{"formula": "RbTlAu₂I₄", "sg": "P2/m, #10", "xc": "DFT-HSE06", "calculated least direct gap [eV]": 2.37}
{"formula": "RbLuTe₂", "sg": "R-3m, #166", "xc": "DFT-HSE06", "calculated least direct gap [eV]": 2.95}